Calculations on L12 Zn₃Nb with linear response in PBEsol yield an electron-phonon coupling parameter λel-ph of 0.17.